First-principles data

* (10-10) Ti<sub>3</sub>TaNb<sub>2</sub>Ru<sub>6</sub> surface (P-3m1, no. 164), 3.8 Å film: HISS electron work function 3.99 eV
* Pd<sub>2</sub>AuCu<sub>2</sub> (C2/m, no. 12): r²SCAN unit cell dimension a 8.326 Å, cell parameter along the b axis 3.913 Å, unit cell dimension c 5.825 Å, crystal density 12.60 g/cm3, mean nearest-neighbour distance 2.624 Å, conventional unit-cell parameter β 131.8 deg